## Fe10ZnAl5 (I422)
DFT (r2SCAN) results
mean Bader charge on iron atoms: -0.60 e
mean Bader charge on zinc atoms: -0.97 e
mean Bader charge on aluminum atoms: 1.39 e